{"compound": "Si–Ar pair (neutral atoms, isolated)", "system": "most stable electronic state found, E = 0 for the dissociated atoms", "method": "scalar-relativistic Hartree-Fock", "remark": "not checked against measurements", "interaction energy (2.8 Å apart) [eV]": 0.201}
{"compound": "an isolated pair of neutral Si and W atoms", "system": "lowest electronic state found, relative to the separate atoms", "method": "scalar-relativistic LDA", "remark": "not checked against measurements; lacks spin-orbit coupling, which matters here", "interaction energy (0.9 Å apart) [eV]": 181.2, "interaction energy (1 Å apart) [eV]": 113.9, "interaction energy (1.1 Å apart) [eV]": 71.46, "interaction energy (1.2 Å apart) [eV]": 44.86, "interaction energy (1.3 Å apart) [eV]": 27.75, "interaction energy (1.4 Å apart) [eV]": 16.60}